Computed values

At the DFT-LDA level, AgAlF6InTl in #216 shows a mean atomic volume of 14.3 Å³/atom.
At the HSE12s level, C4Ge2HfSi5 in #156 shows a mean atomic volume of 14.0 Å³/atom.